Computed values

[r²SCAN+rVV10] Sr3SbI3 (Pm-3m): VB1–VB2 splitting = 0.00 eV
[r2SCAN] SrAlB3O6F2 (P21/c): VB1–VB2 splitting = 0.00 eV